Computed values

adsorbate-free Ir(111), band of the antisymmetric C-H stretch of CH3 bonded to N (2 modes per cell) at the reacting site before the step NMe2* + H* → HNMe2 (earlier: HNMe2 dissociates at a bond to H), cell area 1.0 nm²
functional: rev-vdW-DF2
remark: such values missed their lab check in r2SCAN+rVV10
intensity-weighted band centre (harmonic): 2979 cm⁻¹

H-terminated Si(110) (apart from the reaction site), loss peak (mostly the Si-H stretch of SiH bonded to three Si) in the infrared difference spectrum (after less before, reacting groups only, field normal to the surface, 20 cm-1 line width) of the step Br* + H* → HBr(g) (at two bonded surface atoms (Ge-Br and Ge-H)), cell area 1.3 nm²
functional: r²SCAN+rVV10
remark: the product may have lower forms
harmonic vibrational wavenumber ν̃: 2181 cm⁻¹